First-principles data

formula & space group & case & method & remark & result \\
\hline
TiO$_2$ & I4$_1$/amd & anatase, shearing (011) planes in the [100] direction, other stresses allowed to relax & DFT-r2SCAN & - & shortest interatomic distance d(Ti–O) at the highest stress for pairs that were neighbours before straining 1.93 Å; longest Ti-O distance at maximum stress among pairs that are neighbours in the undeformed lattice 2.00 Å \\
RuAl & Pm$\bar{3}$m & vacancy-assisted hafnium migration, substitutional on the Al site, paired with V_Al & DFT-r2SCAN & not checked against measurements; a structure wasn't relaxed in its final electronic state; activation energies built on it missed their lab check & migration barrier in all three dimensions 3.59 eV; highest saddle-point energy for solute jumps, relative to the most stable solute–vacancy pair 3.59 eV \\
SiClCH3 adsorbed on the (010) surface of NiSi with mixed Ni/Si termination (lattice parameters b < a < c) & - & - & rev-vdW-DF2 & - & minimum Si-Si bond length between adsorbate and surface 2.34 Å; closest Cl(ads)–Ni(surf) contact 2.48 Å; C-H bond length of the adsorbed species 1.10 Å; C-Si bond length of the adsorbed species 1.87 Å; Si-Cl bond length of the adsorbed species 2.17 Å \\
zinc-blende GaP & F$\bar{4}$3m & vacancy-nitrogen pair (VP–NP), charge 0, spin 1/2, about C1 symmetry, nucleus: Ga with 1 N at 2.03 Å and 3 P at 2.38 to 2.40 Å, 3.39 Å from the atom with the most spin & DFT-HSE06 & this charge is never the stable one; the isotropic part lacks core polarization & Fermi contact term for ⁶⁹Ga 89.9 MHz; ⁶⁹Ga anisotropic hyperfine parameter b (A∥ = a + 2b) 4.71 MHz \\
clean (111) surface of aluminum & - & band of the C-H stretch of CH bonded to two C (4 modes per cell) at the reacting site after the step RuCp2 → Ru(C5H5)* + C5H5*, supercell cross-section 1.1 nm² & DFT-PBEsol & not checked against measurements; the product may have lower forms & out-of-plane IR intensity per cell 0.3 km/mol \\
monoclinic HfO$_2$ & - & interstitial tungsten ($\mathrm{W_{i}}$), spin magnetic moments of 1 and 0 μB in charge states +3 and +2, respectively & HISS & the host also self-traps holes; such values missed their lab check & E$_{em}$^vert (h⁺ capture, initial q = +2) 2.91 eV; vertical photoionisation energy for hole release from charge state +3 4.74 eV \\
O interstitial near the interfaces of a HfO$_2$/SiO$_2$/Si(110) gate stack & - & in amorphous SiO$_2$, 0.7 Å from interface 1 (SiO$_2$ on the top Si(110) surface), bonded to 2 Si for q = 0 and 2 Si for q = -2 & TASK & one site in one model; shallow levels aren't counted; the defect moves or rebonds away from this site & most stable charge state over the full Si bandgap 0.00 e \\
(111) face of bare iridium & - & ordered monolayer of the alcohol C10H5F17O (R-OH → RO* + ½ H2, R = 1H,1H,2H,2H-perfluorodecyl), coverage 3.14 molecules nm⁻², 2 per surface cell & BEEF-vdW on rev-vdW-DF2 geometries & not checked against measurements; a thicker slab probably binds a little more strongly & per-molecule reaction energy ΔE$_r$ (from the uncoated surface and gaseous reactant, ΔE$_r$ < 0 favorable) -0.55 eV \\
Cu substituting for Ni at the Σ5 (310)[001] symmetric tilt grain boundary in fluorite NiSi2 & - & one solute atom per 0.92 nm² & RPBE & not checked against measurements & impurity segregation energy at the most favourable site with respect to a substitutional lattice site in bulk NiSi$_2$ (negative = exothermic) -1.20 eV \\
oxidative addition reaction RhH(PF$_3$)$_3$ + NH$_3$ → RhH$_2$(NH$_2$)(PF$_3$)$_3$ in the gas phase & - & - & PW6B95-D3(BJ)//ωB97X-D3(BJ) & the same calculation in ωB97M-V missed its lab check on activation energies; the saddle lies below the product & singlet TS enthalpy relative to isolated reactants (T = 298 K) 136.8 kJ/mol \\
isolated In adatom on a 1T-PtSe$_2$ monolayer & - & - & HSE06//r2SCAN+rVV10 & the same calculation in r2SCAN+rVV10 missed its lab check on barriers; may depend on the cell and k-mesh & adatom migration barrier for hopping in the most favourable direction 0.118 eV \\
amorphous Si4O5N2 & - & reaction Si-O + HBr → Si-Br + H-O of one molecule with one Si-O bond, at one 1.61 Å bond picked as typical, with the attacked Si bonded to 3 O and 1 N, and the leaving O to 2 Si at an angle of 149° to the bond & r2SCAN+rVV10 & a learned potential made the glass; the attacked bond doesn't fully break & calculated HOMO–LUMO gap of the transition-state cell at Γ 4.05 eV; calculated cell bandgap at the Γ point after the reaction 4.30 eV \\